Formula; Space group; Theory; Result
P63/mmc MoS2(0001) on Fd-3m Si(110), fit 4; -; r²SCAN+rVV10 with HSE06 band edges; "valence band offset ΔEv (positive if lower in Si) -0.0103 eV; conduction band offset ΔEc (positive if lower in Si) 0.320 eV"
Ga₂Ti₂O₇; C2/m; r2SCAN; bulk modulus K 155 GPa